{"compound": "tetragonal MgP2N4", "space_group": "I-42d", "method": "r2SCAN meta-GGA", "magnetic moment [Bohr magnetons per atom]": 0.00}
{"compound": "orthorhombic GdAgTi2O6", "space_group": "Cmc2_1", "method": "r2SCAN meta-GGA", "magnetic moment [Bohr magnetons per atom]": 0.00}
{"compound": "monoclinic barium pyrocarbonate", "space_group": "Pc", "method": "HSE06 hybrid DFT", "magnetic moment [Bohr magnetons per atom]": 0.00}
{"compound": "rhombohedral La2Mg14Ga3", "space_group": "R-3m", "method": "r2SCAN meta-GGA", "magnetic moment [Bohr magnetons per atom]": 0.00}
{"compound": "tetragonal MnSi6C5N2", "space_group": "I-4m2", "method": "r2SCAN meta-GGA", "magnetic moment [Bohr magnetons per atom]": 0.00}
{"compound": "orthorhombic Y2AlTeSeBr3Cl2", "space_group": "Pcc2", "method": "r2SCAN meta-GGA", "magnetic moment [Bohr magnetons per atom]": 0.00}
{"compound": "L12 Pt3Ga", "space_group": "Pm-3m", "method": "r2SCAN meta-GGA", "magnetic moment [Bohr magnetons per atom]": 0.00}
{"compound": "monoclinic Fe2Ga3N5", "space_group": "C2", "method": "r2SCAN meta-GGA", "magnetic moment [Bohr magnetons per atom]": 0.00}